We ran PBEsol on Hg_Li (site 2 of 2) in rhombohedral Li2TaNbO6 in R3 (substitution level 1/8) and found that its substitutional energy is 5.66 eV.
When Mo_W in trigonal NbWCN in P3m1 (substitution level 1/9) is calculated with r2SCAN (remark: doubtful: it includes the strain energy of another functional's geometry), the substitutional energy is -0.22 eV.
When Sb_W in hexagonal NbWSe2Te2 in P-6m2 (substitution level 1/4) is calculated with rev-vdW-DF2, the substitutional energy is 2.05 eV.
We ran r2SCAN on Cd_Al in orthorhombic MgAlB4 in Immm (substitution level 1/4) (remark: doubtful) and found that its substitutional energy is 2.33 eV.
When Sn substituting for In in chalcopyrite CuInSe2 in I-42d (1 in 8) is calculated with PBE+D3 (remark: doubtful: it includes the strain energy of another functional's geometry), the substitutional energy is 1.06 eV.
When Fe substituting for Pt (12-fold site) in Pt5HgP in P4/mmm (1 in 20) is calculated with PBEsol, the substitutional energy is 0.52 eV.
We ran r²SCAN+SOC on Ti_Ta in rhombohedral Ta3CN2 in R32 (substitution level 1/12) (remark: doubtful: it includes the strain energy of another functional's geometry) and found that its substitutional energy is -0.09 eV.
When Na_Li (next to 5 Li and 4 N) in rhombohedral Li16Nb2N8O in R-3 (substitution level 1/16) is calculated with MACE-MPA-0+D3(BJ) (machine-learned potential), the substitutional energy is 1.55 eV.